Computed values

a-HfO2 (6.7 OH/nm²), trichloro(cyclopentadienyl)hafnium adsorbed on a full inhibitor layer of aniline (bound by aniline + OH* → C6H6N* + H2O; 4.2 per nm²), 1.19 nm² cell, gas at 10 Pa by transition-state theory on optB88-vdW//r²SCAN+rVV10 (remark: not checked against measurements; one patch of a glass that a learned potential made; with estimated vibrations) => log10 of the equilibrium site occupancy (fraction of sites) by the intact molecule at 250 °C, neglecting reactions -7.5
a-SiO2 (4.1 OH/nm²), tricarbonyl(trimethylenemethane)ruthenium adsorbed on a full inhibitor layer of 1,3-diisopropylimidazol-2-ylidene (bound by IiPr + H* → C9H17N2*; 0.7 per nm²), 1.45 nm² cell by transition-state theory on r²SCAN+rVV10 (remark: not checked against measurements; one patch of a glass that a learned potential made; the slab has a lower form; with estimated vibrations) => Arrhenius activation energy of molecular desorption at 250 °C 0.56 eV, lg(A/s⁻¹) for desorption of the undissociated molecule, T = 250 °C 17.6, common logarithm of k_des in s⁻¹ for the molecularly adsorbed species leaving intact at 150 °C 10.8, common logarithm of k_des in s⁻¹ for the molecularly adsorbed species leaving intact at 250 °C 12.1, common logarithm of k_des in s⁻¹ for the molecularly adsorbed species leaving intact at 350 °C 13.0
bare (100) face of TiN, TiI4 adsorbed on a full inhibitor layer of aniline (bound by aniline → C6H6N* + ½ H2; 4.5 per nm²), 1.78 nm² cell by rev-vdW-DF2//r²SCAN+rVV10 (remark: not checked against measurements) => molecular ΔE_ads (negative for binding) -0.45 eV
clean (110) surface of tungsten, reaction AlCl3 → AlCl2* + Cl* at a full inhibitor layer of aniline (bound by aniline → C6H6N* + ½ H2; 2.7 per nm²), 1.48 nm² cell by r²SCAN+rVV10 (remark: the inhibitors move aside, over an unknown barrier) => partial charge of the reacting Al atom at the transition state from Bader analysis 1.61 e, partial charge of the reacting Cl atom at the transition state from Bader analysis -0.68 e